Calculated properties

[r²SCAN] LiO4RbW (Cc, monoclinic): heat of formation = -2.41 eV/atom
[r²SCAN] CSiTa2 (P63/mmc, hexagonal): CIE 1976 lightness = 82, a* value = -2, CIELAB b* = 12, CIELAB chroma C* = 12